Calculated properties

Within HSE06 ΔSCF on r2SCAN geometries, N(O)-N(O) in sapphire (alumina) (charge 0, atom: N with 1 N at 1.72 Å and 4 Al at 1.89 to 2.18 Å, part of the defect) (remark: such values missed their lab check) is found to have a N 1s core-level shift with respect to N_O in the -1 charge state of 3.03 eV.

Ag at the Σ27 (115)[1-10] symmetric tilt grain boundary in fcc Cu (Cu-site substitution, solute areal density 1.0 nm⁻²) was studied in LAK + Landauer transport (remark: the same calculation in r2SCAN missed its lab check on pure metals' clean boundaries; may depend on the cell's size; may not be converged; the boundary changed form in its last relaxation), where its additional specific resistance due to the solute equals 0.007 fΩ m², its areal resistance equals 0.131 fΩ m², its average probability of electron reflection equals 12.9 % and its G/A (Landauer) equals 0.9820 ×10¹⁵ S/m².